Calculations on delafossite AuAlO2 (R-3m) with DFT-r2SCAN yield a distance to the next valence band of 1.41 eV. With DFT-r2SCAN, we obtain for Sr2SmBiO6 (P21/c) a distance to the next valence band of 0.00 eV. With r2SCAN+rVV10, we obtain for C9H6BrClO (P2_1/c) a distance to the next valence band of 0.00 eV. Calculations on C25H35NO4 (P1) with r2SCAN+rVV10 yield a distance to the next valence band of 0.85 eV. With DFT-r2SCAN, we obtain for V2O5 (P-1) a distance to the next valence band of 0.07 eV. With DFT-r2SCAN, we obtain for SrTeF6 (C2/m) a distance to the next valence band of 2.56 eV. With DFT-r2SCAN, we obtain for Sr2GaSbO6 (I4/m) a distance to the next valence band of 0.00 eV. With DFT-r2SCAN, we obtain for Cs3Pb2PaO6 (P-3m1) a distance to the next valence band of 0.19 eV.